Computed values

crystal  symmetry  system  functional  remark  result
amorphous Si₃N₄ surface with 4.3 NH₂ nm⁻² and 4.3 NH nm⁻²  -  Mo(CO)6 adsorbed on a full inhibitor layer of butyltrihydroxysilane (bound by Si(nBu)(OH)3 + NH2* → SiC4H11O3* + NH3; 3.4 per nm²), less one molecule per cell,, 1.16 nm² surface unit cell  rev-vdW-DF2//r2SCAN+rVV10  not checked against measurements; one patch of a glass that a learned potential made; the reference layer relaxed to a lower form; the slab has a lower form  non-dissociative adsorption energy (negative if bound) -0.74 eV
(101) facet of SiO₂ (α-cristobalite) terminated by NH₂ at an areal density of 4.9 nm⁻²  -  band of the rock of CH3 bonded to N (mixed with the rock of CH3 bonded to C; the higher in wavenumber of 2 such; 2 modes per cell) at the reacting site after the step N-H* + Hf(NEtMe)4 → N-Hf(NEtMe)3* + HNEtMe, 1.6 nm² supercell  DFT-PBEsol  not checked against measurements; one of several forms of this termination; the product may have lower forms  infrared intensity per cell for polarization perpendicular to the surface 4.1 km/mol
4H-carborundum  P6₃mc  H at an interstitial site (Hᵢ), 4H structure, charge state +1, orientationally averaged, electron-phonon scattering not included  r2SCAN + T-matrix and Boltzmann transport  this method missed its lab check on dopants that give free carriers; the defect's scattering is probably a little low; rough, as an atom is too loosely held to be harmonic  threshold defect concentration (10% decrease in lattice thermal conductivity κ_lat, 300 K) 3.9e+18 cm⁻³; threshold defect concentration (50% decrease in lattice thermal conductivity κ_lat, 300 K) 1.4e+20 cm⁻³
gaseous PF4⁺  -  singlet, cation of: phosphorus tetrafluoride  ωB97X-D3(BJ)  -  zero-point vibrational energy (ZPVE) 0.398 eV; harmonic frequency of the softest vibrational mode 314 1/cm; largest harmonic wavenumber 1180 1/cm
reaction Ni(iPr-amd)* → Ni* + iPr-amd* on Ni/Si-terminated NiSi(111)  -  iPr-amd: N,N'-diisopropylacetamidinate  harmonic transition-state theory on RPBE//rev-vdW-DF2  DFT didn't follow the whole path  log10(kf/s⁻¹) at 200 °C -1.6; log10(kf/s⁻¹) at 300 °C 0.9; log10(kf/s⁻¹) at 400 °C 2.6; log10 of the backward rate constant in site⁻¹ s⁻¹ at 300 °C and unit coverages 4.3
substitutional defect In_W in an unsupported 2H-WS₂ sheet one monolayer thick  -  -  r2SCAN+rVV10 + spin-orbit coupling  such values missed their lab check  (-1/-2) level relative to the valence band maximum 1.94 eV; (-1/-2) level's depth below the conduction band minimum -0.23 eV; vacuum-aligned ε(-1/-2) -3.78 eV
amorphous In-Ga-Zn-O (In:Ga:Zn = 2:3:1)  -  O atom (neighbours Zn at 1.98 Å (which has 4 O), In at 2.01 Å (3 O), In at 2.11 Å (5 O); 3.01 Å from the defect) at an O vacancy (charge +1; the missing O was bonded to 3 In; nearest metals In at 1.7 Å, In at 2.2 Å, In at 2.3 Å, Ga at 3.1 Å and Zn at 3.4 Å)  HSE06 on r2SCAN geometries  a learned potential made the glass; this form is never the stable one in HSE06  s-projected atomic spin population (PAW sphere) 0.005 electrons; α minus β p-electron population in the atom's PAW sphere 0.039 electrons
hydroxylated m-ZrO₂(1̄11) with 4.5 bridging OH/nm²  -  bis(ethylcyclopentadienyl)ruthenium adsorbed on a full inhibitor layer of ethanol (bound by EtOH + OH* → C2H5O* + H2O; 4.5 per nm²), 1.33 nm² surface unit cell  transition-state theory on ωB97M-V//r2SCAN+rVV10  not checked against measurements; with estimated vibrations  Arrhenius Ea for molecular desorption at 250 °C 0.76 eV; common logarithm of k_des in s⁻¹ for the molecularly adsorbed species leaving intact at 150 °C 9.2; common logarithm of k_des in s⁻¹ for the molecularly adsorbed species leaving intact at 250 °C 10.9; common logarithm of k_des in s⁻¹ for the molecularly adsorbed species leaving intact at 350 °C 12.1
polar o-ZrO₂ with 6.25% of the cations replaced by In and 1.56% of the O sites left vacant as compensation  -  (001)-oriented film at +2% biaxial strain, single Zr₃₀In₂O₆₃ special quasirandom structure  r2SCAN+rVV10  -  cell volume normalized per cation site 35.02 Å³; avg. polar displacement of anions vs. ideal fluorite lattice sites 0.245 Å; average in-plane stress (positive = tensile, negative = compressive) 7.7 GPa
hydroxylated (1̄11) face of monoclinic-phase HfO₂ bearing 2.3 terminal and 2.3 bridging OH groups per square nanometer  -  surface O atom (bonded to H, O and Hf; donating an H bond to F; 0.2 Å below the adsorbate-free surface's top heavy atom) beside reacted XeF2 (split into Xe (on Hf) and 2 × F (on Hf)), coverage = 0.76/nm2  r2SCAN+rVV10  other products may be lower  O–H bond length 1.04 Å; bonded O–O distance 1.49 Å; O–Hf bond length 2.23 Å; donated H-bond length (H···F) 1.41 Å
reaction Rh(cod)(Cp)* → Rh(cod)* + (Cp)* on Rh(111) precovered with 3.8 NH per nm²  -  1.57 nm² cell, cod: 1,5-cyclooctadiene  r2SCAN+rVV10//rev-vdW-DF2  the same calculation in rev-vdW-DF2 missed its lab check on clean surfaces' barriers; the clean surface's value is doubtful; only an estimate, as no saddle converged; the slab's lower magnetic state isn't used; it binds differently on the clean surface  ΔETS relative to the clean surface (gas-phase reference for both) 0.95 eV
InGaZnO₄ with an amorphous structure  -  In atom (bonded to 6 O; 2.48 Å from the defect) at interstitial H (charge +1; as a hydroxyl; nearest metals Ga at 2.4 Å, In at 2.5 Å, In at 2.7 Å, In at 2.9 Å and In at 3.0 Å)  LAK on r2SCAN geometries  such values missed their lab check, which had only other elements; a learned potential made the glass  ¹¹⁵In nuclear quadrupole coupling constant (C_Q) 173 MHz
elementary step CH₃NH* → CH₃N* + H* at the Al/Ir-terminated (110) surface of IrAl  -  -  RPBE//rev-vdW-DF2  not checked against measurements  reaction energy E_rxn, non-interacting separate adsorbates -0.17 eV
tBuNH2 adsorbed on bare α-Al2O3(0001)  -  coverage 0.73 per nm², intact  r2SCAN+rVV10  -  Bader charge on the adsorbate (net, positive for electron loss) 0.03 e; VL shift upon adsorption -0.79 eV
O(2×2)/Ru(0001) surface with hcp-site O at 1/4 ML coverage  -  surface Ru atom (bonded to 9 Ru, and to Cl of the adsorbate; 1.2 Å below the adsorbate-free surface's top heavy atom; one of 2 alike) beside intact adsorbed HfCp2Cl2, coverage = 0.99/nm2  PBEsol ΔSCF on r2SCAN+rVV10 geometries  its lab check passed, but had no case like this  Ru 3d5/2 core-electron binding energy (CEBE) from EF on a scale anchored to one measured line 279.72 eV; XPS chemical shift of Ru 3d5/2 from the substrate component -0.28 eV
amorphous In-Ga-Zn-O (In:Ga:Zn = 1:2:1)  -  H atom (of a hydroxyl; nearest O at 0.978 and 1.95 Å; its O has Zn at 2.02 Å (which has 5 O), Zn at 2.19 Å (4 O), In at 2.21 Å (5 O)) at interstitial H (charge +1; as a hydroxyl; nearest metals Zn at 2.3 Å, Ga at 2.5 Å, In at 2.7 Å, Zn at 2.8 Å and Ga at 3.0 Å)  LAK on r2SCAN geometries  such values missed their lab check, which had only other elements; a learned potential made the glass; includes a lasting rearrangement of the glass  ²H quadrupolar coupling constant (C_Q) 0.251 MHz; EFG asymmetry parameter η 0.05
surface reaction AlHF_ads → AlH_ads + F_ads on single-crystal Ir(111)  -  -  rev-vdW-DF2  -  aluminum-fluorine distance in the activated complex (bond being broken) 2.85 Å; absolute value of the transition-state imaginary frequency, frozen slab 17 1/cm; transition-state net Bader charge of the adsorbate 0.67 e; ZPE(TS) − ZPE(reactant state) -0.03 eV
gas-phase reaction BH2Br → BH + HBr  -  -  r2SCAN+rVV10//PBE0-D3(BJ)  not checked against measurements  ΔH_rxn at 298 K 453.4 kJ mol⁻¹
the bcc Mo(110) / 12.5 Cl atoms per nm² / bcc Mo(110) junction  -  listed from the bottom up, close-packed rows parallel  DFT-r2SCAN  an idealized interface  mean Bader charge of the interlayer's Cl atoms -0.63 e; smallest distance between an chlorine atom and any molybdenum atom 2.48 Å
protolytic elimination of HBr from NbBr₅ + N₂H₄ to form Nb(NH₂NH)Br₄ in the gas phase  -  -  transition-state theory with Eckart tunneling on PBE0-D3(BJ)//ωB97X-D3(BJ)  the same calculation in ωB97M-V missed its lab check on rates; overstated, as the saddle lies below the reactants  log10 of the high-pressure-limit rate constant (cm³ molecule⁻¹ s⁻¹) at 100 °C -10.5; log10 of the high-pressure-limit rate constant (cm³ molecule⁻¹ s⁻¹) at 200 °C -11.6; log10 of the high-pressure-limit rate constant (cm³ molecule⁻¹ s⁻¹) at 300 °C -12.3; log10 of the high-pressure-limit rate constant (cm³ molecule⁻¹ s⁻¹) at 400 °C -12.7
clean Cu(111)  -  reaction Hf(NMe2)4 → Hf(NMe2)3* + NMe2* (Hf(NMe2)4 = tetrakis(dimethylamido)hafnium) at a full inhibitor layer of hexafluoroacetylacetone (enol) (bound by Hhfac → C5HO2F6* + ½ H2; 2.7 per nm²), supercell area 1.48 nm², p_gas = 10 Pa  transition-state theory on rev-vdW-DF2//r2SCAN+rVV10  not checked against measurements; from a constrained structure, not a true saddle; the inhibitors move aside, over an unknown barrier; the product can fall back, so it assumes a further step that takes 1 s; with estimated vibrations  log10 of the net rate per site in s⁻¹ at 150 °C, for this reaction in the absence of competing ones -35.3; log10 of the net rate per site in s⁻¹ at 250 °C, for this reaction in the absence of competing ones -32.1; log10 of the net rate per site in s⁻¹ at 350 °C, for this reaction in the absence of competing ones -29.9
elemental tantalum  P4₂/mnm  Cu diffusing interstitially  optB86b-vdW on r2SCAN geometries  not checked against measurements; activation energies built on it missed their lab check  diffusion barrier along [001] 0.86 eV; migration energy for three-dimensional diffusion 0.99 eV
tetragonal (P42/nmc) ZrO₂:Sc,F with Sc at a cation-site fraction of 12.5% and F at an anion-site fraction of 6.25%  -  zero external stress, random alloy modelled by one Zr₂₈Sc₄O₆₀F₄ SQS  HSE06 on r2SCAN+rVV10 geometries  not checked against measurements  calculated band gap (counting any defect levels) 5.81 eV
Si-terminated C49-TiSi₂(021) slab (cell edges a < c < b) with adsorbed NO  -  -  optB88-vdW//rev-vdW-DF2  the same calculation in rev-vdW-DF2 missed its lab check on binding energies; the surface itself rearranges  ΔG_ads (harmonic approximation, 200 °C, 10 Pa) -1.54 eV; ΔG_ads (harmonic approximation, 300 °C, 10 Pa) -1.28 eV; ΔG_ads (harmonic approximation, 400 °C, 10 Pa) -1.03 eV
c-elemental silicon  -  substitutional Co dopant (CoSi), charge 0, spin 1/2, about C3v symmetry, nucleus: Si with 1 Co at 2.31 Å and 3 Si at 2.35 Å, 2.31 Å from the atom with the most spin  DFT-HSE06  not fully relaxed; may be spin-contaminated; the isotropic part lacks core polarization  smallest-magnitude principal value of the ²⁹Si hyperfine tensor -38.9 MHz; ²⁹Si A-tensor principal component of second-largest magnitude -38.9 MHz; largest-magnitude principal component of A(²⁹Si) -65.3 MHz
Y₄Rh₉Si₅  R3̄m  r2SCAN lattice parameters and atomic positions  DFT-HSE06  -  product of bulk resistivity and electron mean free path for current along a, with constant mean free path 33.4 ×10⁻¹⁶ Ω m²; c-axis ρ₀λ figure of merit in the constant-mean-free-path approximation 13.2 ×10⁻¹⁶ Ω m²; product of bulk resistivity and electron mean free path ρ0λ (constant λ, conductivity averaged over directions) 22.1 ×10⁻¹⁶ Ω m²
one added water molecule (whole or as two hydroxyls) in amorphous In-Zn oxide (In:Zn = 1:1)  -  -  HISS  a learned potential made the glass; not checked against measurements, and a related check on crystals missed  standard deviation over sites beside voids of the energy as two hydroxyls less that as the whole molecule 0.56 eV
B1 zirconium(III) nitride  -  vacancy-mediated C diffusion on the N sublattice, path: the lowest for long-range travel  DFT-r2SCAN  a rival form or path lies close; not checked against measurements  lowest principal value of the migration dipole tensor, P_saddle − ⟨P_ground⟩ with the ground state averaged over its orientations (positive when it dilates the lattice) -10.7 eV; middle principal value of the elastic dipole difference between the transition state and the orientational average of the ground state, positive for expansion 7.8 eV; highest principal value of the activation elastic dipole tensor (saddle point minus orientation-averaged ground state, positive for expansion) 26.2 eV
clean Si-Co-Si trilayer-terminated CoSi₂(111)  -  surface Si atom (bonded to 3 Co and 3 Si, and to C of the adsorbate; 0.1 Å below the adsorbate-free surface's top heavy atom) beside intact adsorbed CF3, coverage = 0.91/nm2  r2SCAN+rVV10  at best metastable, as a reacted form is lower  smallest bonded Si–Co distance 2.30 Å; distance from Si to its farthest bonded Co neighbor 2.31 Å; d_min(Si–Si) 2.56 Å; largest bond length d(Si–Si) 2.57 Å; bond length between surface Si and adsorbate C 1.96 Å
gas-phase DEA reaction SbF₃ + e⁻ → SbF₂ + F⁻  -  -  r2SCAN-D4//ωB97X-D3(BJ)  not checked against measurements  thermodynamic threshold (T = 0 K) 1.69 eV
uncoated Cu₂O(111) substrate  -  ordered monolayer of the carboxylic acid C7H5F9O2 (R-COOH → RCOO* + H*, R = 1H,1H,2H,2H-perfluorohexyl, H* on a surface anion), areal density 2.15 nm⁻², 2-molecule supercell  optB88-vdW on rev-vdW-DF2 geometries  not checked against measurements; a non-stoichiometric surface may be more stable; protons moved, so the layer isn't quite the equation's product; includes a rearrangement of the surface  grafting energy per molecule from the vapour onto the ungrafted surface (favourable when negative) -2.27 eV
an adlayer of CHC on Si-terminated tetragonal WSi2(112)  -  1.24 nm² cell  RPBE//rev-vdW-DF2  not checked against measurements; the surface itself rearranges; a forced packing, past saturation  mean energy of formation per adsorbate from CH₄(g) and H₂(g) at 13.7 per nm² 4.59 eV; mean energy of formation per adsorbate from CH₄(g) and H₂(g) at 14.5 per nm² 4.82 eV